First-principles data

At the PW91 level, a neutral Al monovacancy (VAl) (site 2 of 2) in ScGaAlN$_{3}$ (scandium gallium aluminum nitride) (P3m1) (36-atom supercell) (remark: doubtful: the moment doesn't fit the electron count, so bands are partly filled on this k-mesh) shows a cell spin magnetic moment of 2.75 Bohr magnetons and a highest spin moment of any atom of 0.495 Bohr magnetons.
According to r2SCAN meta-GGA, a neutral Cr interstitial in Rb3Cr2Cl9 (P63/mmc) (28-atom cell) has a cell spin magnetic moment of 18 Bohr magnetons and a highest spin moment of any atom of 3.899 Bohr magnetons.
According to DFT (PBE), a neutral Al monovacancy (VAl) (site 3 of 3) in aluminium oxide (R-3) (40-atom supercell) has a cell spin magnetic moment of 2.999 Bohr magnetons and a highest spin moment of any atom of 0.436 Bohr magnetons.
At the PBEsol+D3(BJ) level, a neutral Bi monovacancy (VBi) in cubic trisodium bismuthide (32-atom supercell) shows a cell spin magnetic moment of 1.04 Bohr magnetons and a highest spin moment of any atom of 0.010 Bohr magnetons.
According to WC, a N substitutional on O (NO) (site 2 of 2) in Sr$_{2}$Co$_{2}$O$_{5}$ (strontium cobalt oxide) (P4/mmm) (N doping level: 20%) has a cell spin magnetic moment of 4.225 Bohr magnetons and a highest spin moment of any atom of 1.829 Bohr magnetons.
According to DFT (PBEsol), a neutral Cd vacancy (site 1 of 2) in Mg2Cd2ZnTe5 (Cm) (30-atom cell) (remark: doubtful: the moment doesn't fit the electron count, so bands are partly filled on this k-mesh) has a cell spin magnetic moment of 0.725 Bohr magnetons and a highest spin moment of any atom of 0.096 Bohr magnetons.
At the SCAN level, a Hf substitutional on Ta (HfTa) (site 1 of 2) in YLuTa$_{2}$O$_{8}$ (yttrium lutetium tantalum oxide) (C2) (1 out of 4) shows a cell spin magnetic moment of 1 Bohr magnetons and a highest spin moment of any atom of 0.229 Bohr magnetons.
At the r2SCAN meta-GGA level, a neutral Hf vacancy in a sheet of HfZrSnSe6 (36-atom cell) (remark: doubtful: the moment doesn't fit the electron count, so bands are partly filled on this k-mesh) shows a cell spin magnetic moment of 2.528 Bohr magnetons and a highest spin moment of any atom of 0.248 Bohr magnetons.
At the r2SCAN meta-GGA level, a N substitutional on O (NO) (site 3 of 6) in ordered Ga$_{1.5}$Al$_{0.5}$O$_{3}$ (Cm) (N doping level: 16.7%) (remark: doubtful) shows a cell spin magnetic moment of 1 Bohr magnetons and a highest spin moment of any atom of 0.565 Bohr magnetons.
At the PBE+D3(BJ) level, a neutral Mo vacancy in 2H-MoS2 (P63/mmc) (24-atom cell) (remark: doubtful: the moment doesn't fit the electron count, so bands are partly filled on this k-mesh) shows a cell spin magnetic moment of 1.84 Bohr magnetons and a highest spin moment of any atom of 0.243 Bohr magnetons.
According to r2SCAN meta-GGA, a neutral In vacancy in In4P3Sb (P-43m) (32-atom cell) (remark: doubtful: the moment doesn't fit the electron count, so bands are partly filled on this k-mesh) has a cell spin magnetic moment of 0.592 Bohr magnetons and a highest spin moment of any atom of 0.048 Bohr magnetons.
At the TPSS level, Hg substituting for Al in AlBN2 (Pmc21) (25% Hg) shows a cell spin magnetic moment of 1 Bohr magnetons and a highest spin moment of any atom of 0.238 Bohr magnetons.
At the LAK level, a neutral Cu monovacancy (VCu) in intermetallic IrCoCuAl$_{3}$ (P4mm) (24-atom supercell) (remark: doubtful) shows a cell spin magnetic moment of 2.625 Bohr magnetons.
According to DFT (PBE), a Hf substitutional on Lu (HfLu) in F$_{2}$LuSe$_{2}$Y (R-3m) (1 out of 4) (remark: doubtful) has a cell spin magnetic moment of 0.100 Bohr magnetons and a highest spin moment of any atom of 0.028 Bohr magnetons.
At the DFT (PBEsol) level, a Ce substitutional on In (CeIn) (site 1 of 3) in BiIn$_{3}$O$_{6}$ (bismuth indium oxide) (R3) (1 out of 9) (remark: doubtful: the moment doesn't fit the electron count, so bands are partly filled on this k-mesh) shows a cell spin magnetic moment of 0.528 Bohr magnetons and a highest spin moment of any atom of 0.551 Bohr magnetons.
According to DFT (PBE), a neutral P self-interstitial (P$_{\mathrm{i}}$) in Al$_{2}$NP (R3m) (28-atom supercell) (remark: doubtful: the moment doesn't fit the electron count, so bands are partly filled on this k-mesh) has a cell spin magnetic moment of 0.555 Bohr magnetons and a highest spin moment of any atom of 0.107 Bohr magnetons.